Zn<sub>3</sub>FeTi<sub>4</sub> [P4/mmm, tetragonal] / r²SCAN+SOC / orbital contribution to the Fe magnetic moment with spins oriented along the c axis 0.026 μ_B / Fe orbital magnetic moment (spin quantization axis along a) 0.027 μ_B
Ga<sub>4</sub>AuRuY<sub>2</sub> [Amm2, orthorhombic] / DFT (r2SCAN) / magnitude of the Au quadrupole coupling constant 260 MHz / highest-frequency Au NQR line 132 MHz
potassium diuranate (K<sub>2</sub>U<sub>2</sub>O<sub>7</sub>) [P2<sub>1</sub>/c, monoclinic] / r²SCAN+SOC / Seebeck coefficient S of the undoped material at 900 K -48 μV K⁻¹
KCaMoCl6 [P-31c] / r²SCAN+SOC / orbital contribution to the Cl magnetic moment with spins oriented along the c axis 0.002 μ_B / Cl orbital moment for magnetization along [1 −1 0] 0.002 μ_B
PdNa<sub>2</sub>P<sub>2</sub>O<sub>7</sub> [C2/c, monoclinic], Pd<sub>Na</sub> defect / r²SCAN with HSE06 band edges (remark: further charges may be stable) / ZPL (e⁻ capture at q = +1) 2.14 eV
RuAu<sub>2</sub>Cl<sub>6</sub> [C2/c, monoclinic], 197Au Mössbauer spectrum / r²SCAN+rVV10 / quadrupole splitting (QS) at the Au site -3.12 mm/s / electric field gradient (EFG) V<sub>zz</sub> at gold nuclei -29.1 ×10²¹ V/m² / Au quadrupolar asymmetry parameter η<sub>Q</sub> 0.25
Co<sub>3</sub>CuTl<sub>2</sub>F<sub>12</sub> [P1, triclinic] / r²SCAN+U shifted to the HSE06 gap / 589 nm refractive index 1.40
SnRuCoMg [F-43m, cubic] / r²SCAN+SOC / Co orbital moment for magnetization along [1 −1 1] 0.049 μ_B / Ru orbital moment for magnetization along [1 −1 1] 0.012 μ_B
In<sub>0.25</sub>Al<sub>0.5</sub>Ga<sub>0.25</sub>N/InGaN (6.25% In) interface on GaN(0001) / HSE06+SOC (remark: the electron barrier from the first layer into the second missed its lab check) / barrier height for electrons going from In<sub>0.25</sub>Al<sub>0.5</sub>Ga<sub>0.25</sub>N to In<sub>0.0625</sub>Ga<sub>0.9375</sub>N 0.017 eV / computed E<sub>g</sub>(In<sub>0.25</sub>Al<sub>0.5</sub>Ga<sub>0.25</sub>N) 3.125 eV
1L-BiTeI/1L-InSe / HSE06 with a spin-orbit shift / computed E<sub>g</sub>(InSe) 2.388 eV / computed E<sub>g</sub>(BiTeI) 0.974 eV
TaSbSe<sub>4</sub> [C2/m, monoclinic] / r²SCAN+rVV10 / daylight transmittance of a 10 nm film 45 %
Ni<sub>0.75</sub>Co<sub>0.25</sub>TiO<sub>3</sub> [R-3, rhombohedral], random alloy / r²SCAN+U / alloy formation energy relative to the end members 0.9 meV atom⁻¹ / regular-solution interaction parameter 0.023 eV per shared site / net spin magnetization 0.00 μB per atom